Simulation summary

Within RPBE, L12 FePt$_3$ is found to have a m$_{spin}$(Fe) of 3.38 μ_B and a m$_{spin}$(Pt) of 0.00 μ_B. As measured, it has an ordered moment of 3.3 μB (for Fe).